Simulation summary

HISS predicts that the N_O defect in a-In-Ga-Zn-O with a cation ratio of In:Ga:Zn = 4:1:1 (at an O site with original In–O bond lengths of 2.04, 2.09 and 2.12 Å) (remark: a learned potential made the glass; not checked against measurements, and a related check on crystals missed; a single hole may be bound too weakly; one site in one model) has an effective correlation energy U of 0.68 eV. LDA predicts that a tetragonal (P42/nmc) HfO₂ supercell with 6.25 Sr atoms per 100 cation sites and 3.12 compensating vacancies per 100 O sites, with the dopants filling consecutive cation planes stacked along [001] of the polar phase (unstrained Hf₃₀Sr₂O₆₂ supercell) (remark: the same calculation in r2SCAN+rVV10 missed its lab check; the tetragonal cell is distorted, and is tetragonal only on average) has an energy relative to the polar Pca21 phase of 3.4 meV per formula unit. HISS gives interstitial N in the Si₄O₅N₂/Si(001) interface region (depth 1.5 Å in Si (interface 2), bonded to 3 Si in charge state +1 and to 2 Si in charge state -1) (remark: one site in one model; includes a wider rearrangement of the stack; its rebonding leaves an atom further out short of a bond; the same calculation in HSE06 missed its lab check) a transition level above valence band of Si (0/-1) of 1.13 eV. r²SCAN+rVV10 gives a surface F atom (bonded to Zr of the adsorbate; 0.1 Å below the adsorbate-free surface's top heavy atom; one of 2 alike) beside reacted ZrCl4 (split into Cl3F2Zr (with F2 from the slab, on O and Zn) and Cl (on Zn)) on ZnO(101̄0) (wurtzite), fluorinated, 11.9 F per square nanometre (surface coverage 0.75 nm⁻²) (remark: the surface is metastable, as it has a lower form; other products may be lower) a bond length F-Zr (to the adsorbate) of 1.93 Å. TASK on r²SCAN geometries predicts that anatase TiO₂ (I41/amd) containing 9.1×10²⁰ cm⁻³ substitutional W on Ti sites (3.12% site fraction) (periodically repeated neutral dopants, lattice constants fixed at the undoped r2SCAN values, no SOC) (remark: not checked against measurements; the Fermi level is uncertain) has a Fermi level above the conduction band edge of 0.440 eV. r2SCAN gives an O atom (neighbours Ga at 1.82 Å (which has 4 O), Zn at 2.04 Å (4 O), In at 2.20 Å (6 O), In at 2.64 Å (5 O); 2.39 Å from the defect) at interstitial H (charge -1; as H on metal; nearest metals Zn at 1.9 Å, In at 1.9 Å, In at 2.1 Å, In at 3.1 Å and In at 3.2 Å) in a-In–Ga–Zn–O with cation ratio In:Ga:Zn = 3:1:1 (remark: such values missed their lab check; a learned potential made the glass; usually not the lowest form at this charge; includes a lasting rearrangement of the glass; the sign means little, as η is near 1) a quadrupole coupling C_Q of ¹⁷O of 1.88 MHz and a field-gradient asymmetry η of 0.94. TASK predicts that a Si vacancy near the interface of SiO2 on Si(111) (8.0 Å into the Si from interface 1, at a site bonded to 4 Si) (remark: one site in one model; the same calculation in HSE06 missed its lab check) has an effective correlation energy U (charge +1) of 0.22 eV. rev-vdW-DF2 predicts that solid In2(C8H15N2)2(Me)4 (C8H15N2 has SMILES CC(C)(C)N=C1CCC[N-]1) (molecular crystal, P21/c symmetry, primitive-cell Z = 4, hypothetical structure with the Al analogue as template) (remark: the real compound may be bridged, and far less volatile) has a mean In-N bond length of 2.229 Å, a mean In-C bond length of 2.190 Å, a shortest intermolecular C-H contact of 2.68 Å, a shortest intermolecular H-H contact of 2.17 Å and a shortest intermolecular N-H contact of 2.82 Å. rev-vdW-DF2//r²SCAN+rVV10 gives the removal of one surface atom as SiF4(g) on silicon (111) surface, initially bare with a (2×2) adatom and rest-atom structure, with 3.9 × 10¹⁴ F atoms/cm² adsorbed (1.53 nm² surface cell) (remark: not checked against measurements; an upper bound) a removal energy (at the easiest site found, with any ligands taken from the surface) of 3.64 eV. r²SCAN with half a core hole predicts that an O atom (neighbours Ga at 1.83 Å (which has 4 O), Ga at 1.88 Å (4 O), In at 2.12 Å (5 O)) in a-In–Ga–Zn–O with cation ratio In:Ga:Zn = 2:3:1 (defect-free, melt-quenched sample 7, broadened by 1 eV, energy scale aligned to the experimental peak of ZnO) (remark: such values missed their lab check; a learned potential made the glass) has an onset of the O K-edge absorption (where the cross-section reaches 0.25 Mb) of 532.81 eV, a centroid of the O K-edge absorption (over 528 to 548 eV) of 539.06 eV, a peak energy of the O K-edge absorption (1st of 2 peaks) of 534.3 eV and a peak energy of the O K-edge absorption (2nd of 2 peaks) of 537.4 eV. HSE06 on r²SCAN geometries gives an O atom (bonded to 3 In and 1 Ga; 3.93 Å from the defect) at an O vacancy holding one H (charge -1; as H on metal; the missing O was bonded to 2 In and 1 Ga; nearest metals Ga at 1.5 Å, In at 1.8 Å, In at 2.3 Å, Ga at 3.0 Å and Ga at 3.3 Å) in amorphous ternary oxide containing indium and gallium in a mole ratio of 1 to 1 (remark: such values missed their lab check; a learned potential made the glass; it may ionize in a larger cell; metals trap two of the electrons, and in HSE06 such forms are almost never as stable as charge +1) a quadrupole coupling C_Q of ¹⁷O of 3.22 MHz. HSE06 gives cadmium incorporated on the aluminum sublattice in GaAl₃P₄ (P4̄3m) (ordered alloy, elemental reference states for all atomic chemical potentials) (remark: not checked against measurements) a formation energy with Fermi level in mid gap of 1.77 eV, a most stable charge with Fermi level in mid gap of -1 e and a formation energy with Fermi level at valence band top (charge -1) of 2.92 eV. LDA gives the noncentrosymmetric orthorhombic Pca2₁ polymorph of Hf₀.₅Zr₀.₅O₂ ((101) epitaxial film, biaxial strain of 0%, alloy modelled by one Hf₁₆Zr₁₆O₆₄ SQS, spatially uniform switching where the spacer layers turn polar and the polar layers turn into spacers) (remark: not checked against measurements) a spontaneous polarization (half the charge switched along c) of 56.6 μC/cm². ωB97M-V/SMD//B3LYP-D4 predicts that the first transition structure for hydrolytic Si–Ge bond scission aided by NH₃ in SiH₂(OH)-GeH₃ (a molecular model of SiGe) in aqueous medium (3 further explicit waters, etchant at 1 mol/L, associative path; at this point: Si-O forms and H transfer) has a Si-Ge Wiberg bond order (bond to the leaving group) of 0.93, an intrinsic atomic orbital charge on the central Si of 0.91 e, an intrinsic atomic orbital charge on the leaving Ge of 0.13 e and a Si-O Wiberg bond order (forming bond) of 0.35. HSE06 predicts that Ga on Ti's site next to a vacancy of O in rutile TiO2 (P42/mnm) (charge 0, spin 1/2, about C1 symmetry, nucleus: O with 3 Ti at 1.86 to 2.02 Å, 2.02 Å from the atom with the most spin) (remark: the defect's images may have set the spin's place; the sign means little, as η is near 1) has a quadrupole coupling eQVzz/h of ¹⁷O of -1.26 MHz and a field-gradient asymmetry η of 0.98. r²SCAN+rVV10 gives the band of the O-H stretch of hydrogen-bonded OH bonded to two Hf (the 2nd highest in wavenumber of 3 such; one mode per cell) at the reacting site after the step O-H* + TiCl4 → O-TiCl3* + HCl on hydroxylated m-HfO₂(1̄11) with 2.3 terminal and 2.3 bridging OH groups per nm² (cell area 1.3 nm²) (remark: such values missed their lab check in r2SCAN+rVV10; the product may have lower forms) a harmonic wavenumber of 3253 cm-1 and a harmonic wavenumber with D in place of H of 2371 cm-1.